Simulation summary

F interstitial in an amorphous Ga-Zn mixed oxide (Ga:Zn = 2:1 by moles of metal), at a site where it rests at charge -1 as a fluoride ion, with F bonded to Zn at 2.05 Å, Zn at 2.09 Å, Zn at 2.29 Å, Zn at 2.33 Å, Fermi level at the conduction band minimum, against ½F2
functional: r²SCAN
remark: a learned potential made the glass; not checked against measurements; one site in one model; includes a lasting rearrangement of the glass
E$_{form}$, charge state -1: -3.78 eV

SiBr2I adsorbed on Mo/Si-terminated tetragonal MoSi2(110)
functional: optB88-vdW//rev-vdW-DF2
remark: the same calculation in rev-vdW-DF2 missed its lab check
ΔE$_f$ [HBr(g)/SiH$_4$(g)/HI(g)/H$_2$(g) reference]: -4.75 eV

SiH$_2$I* on Si-terminated RhSi(011) (MnP prototype, b < a < c) at a preadsorbed Rh coverage of 20.2 nm⁻², 1.58 nm² of surface per periodic cell
functional: rev-vdW-DF2
remark: this method missed its lab check on clean surfaces; an adsorbed state may be short-lived
formation energy w.r.t. SiH$_4$(g) + HI(g) + H$_2$(g): -3.88 eV
change in adsorption energy relative to the clean surface (positive = weaker binding): -1.56 eV

one water molecule incorporated either molecularly or dissociatively (two OH) in amorphous GaZnO of composition Ga:Zn = 1:2, at a site beside a void where it rests at charge 0 as two hydroxyls, with O bonded to Ga at 1.86 Å, Ga at 1.88 Å, and O bonded to Zn at 2.01 Å, Zn at 2.06 Å, Zn at 2.07 Å, Fermi level at the conduction band minimum, against water vapour
functional: HSE06
remark: a learned potential made the glass; not checked against measurements, and a related check on crystals missed; without dispersion; one site in one model; includes a lasting rearrangement of the glass
E$_{form}$, charge state 0: -1.09 eV